Ti3WIr2, (110) surface slab, film thickness ~9 Å, {110}-oriented with respect to the parent cubic axes, Co in place of the outermost Ir / r2SCAN meta-GGA / work function φ: 4.35 eV
(101)-oriented tetragonal RuAl2 surface (space group I4/mmm), 11.7 Å thick film / rMGGAC / work function φ: 4.41 eV